Computed values

compound, theory, "Al–H distance in the transition state, breaking bond [Å]", "absolute value of the transition-state imaginary frequency, frozen slab [cm⁻¹]", net charge on the adsorbate at the saddle point (Bader partitioning) [e], zero-point energy correction to the forward activation energy [eV]
cleavage of AlH₂I* into AlHI* and H* on the Al/Cu-terminated (101) surface of θ-phase CuAl₂, rev-vdW-DF2, 2.32, 83, -0.48, -0.05
the reaction AlH2(MeCp)* → AlH(MeCp)* + H* on Al-terminated D023-ZrAl3(110), rev-vdW-DF2, 3.20, 369, -1.42, -0.07